Calculated properties

Calculations on the (010) face of monoclinic Pt3Pd2Ga (space group No. 12) (slab thickness = 12.5 Å) with r²SCAN yield an average nearest-neighbor distance ⟨d_NN⟩ of 2.651 angstrom, a geometric slab thickness excluding atomic radii of 11.39 angstrom and a min. internuclear distance of 2.598 angstrom. With HSE06, we obtain for baddeleyite-type titanium(IV) oxide a calculated E_gap of 3.77 eV. When TiO2 (anatase, I41/amd) is measured, the band gap is 3.3 eV (298 K, stated as direct). Calculations on nitrogen on the carbon site (N(C)) in tetragonal Ge2C (space group No. 119) (25% N-doped) with r²SCAN yield a lattice parameter a of 3.518 angstrom, a cell parameter along the c axis of 14.80 angstrom, an average distance from the dopant site to its 4 nearest neighbors of 2.083 angstrom and a relative change in volume per atom of 1.157 %. Calculations on neutral gallium on the arsenic site (Ga(As)) (site 2 of 3) in trigonal Ga5AlAs6 (space group No. 157) (36-atom supercell, elemental reference states) with PBEsol+D3(BJ) (remark: doubtful: it includes the strain energy of another functional's geometry) yield an energy of formation of 2.20 eV. With r²SCAN, we obtain for the (010) face of monoclinic La2NiAu2 (space group No. 12) (slab thickness = 8.0 Å) a surface formation energy of 1.10 J m⁻². With CHGNet 0.3.0 (machine-learned potential), we obtain for the (0001) face of hexagonal Sr3RhN3 (space group No. 176) (slab thickness = 13.1 Å) a surface formation energy of 0.24 J m⁻². With PBEsol, we obtain for monoclinic Cu2In2S3Te (space group No. 5) a ΔE_f of -0.42 eV atom⁻¹. With SG4, we obtain for the (100) face of tetragonal LaCuNiGe2 (space group No. 119) (slab thickness = 4.2 Å) an E_vac − E_F of 3.63 eV. With PET-OMat-S (machine-learned potential), we obtain for the (110) face of cubic MgZrPdZn (space group No. 216) (slab thickness = 18.3 Å) a surface formation energy of 1.30 J m⁻². Calculations on Pb substituting for Bi in BiCrS3 (space group P-1) (1 in 6) with r2SCAN+rVV10 yield a lattice parameter a of 3.675 angstrom, a lattice parameter b of 6.648 angstrom, a cell parameter along the c axis of 8.887 angstrom, an average distance from the dopant site to its 3 nearest neighbors of 2.675 angstrom and a relative change in volume per atom of -0.881 %. With r2SCAN+rVV10, we obtain for the (100) face of tetragonal strontium cobalt tungstate (slab thickness = 8.3 Å) (remark: not the ground state) a calculated E_gap of 0.00 eV. With r²SCAN, we obtain for monoclinic Ga2BP3 (space group No. 8) a lattice parameter a of 6.295 angstrom, a lattice parameter b of 10.91 angstrom, a cell parameter along the c axis of 6.334 angstrom, a D_calc of 3.932 g cm⁻³, an average nearest-neighbor distance ⟨d_NN⟩ of 2.131 angstrom and a β angle of the conventional unit cell of 109.2 degrees. With HISS, we obtain for the (010) surface of HfSb2 (space group Pnnm) (18.7 Å film) a density of electronic states g(E) within roughly 0.2 eV on either side of the Fermi level of 0.392 states/eV per atom. Calculations on the (100) surface of Zn5S4Te (space group I-4) (13.0 Å film) with PBEsol yield an E_vac − E_VBM of 5.71 eV. With r²SCAN, we obtain for carbon on the phosphorus site (C(P)) in monoclinic Sr4PSe2 (space group No. 11) (1/4 substitution) a ΔE_sub of 4.36 eV. Calculations on Sb substituting for Te in Rb2TeCl2Br4 (space group I4/m) (1 in 4) with rMS-RPBEl (remark: doubtful: it includes the strain energy of another functional's geometry) yield a ΔE_sub of -0.40 eV.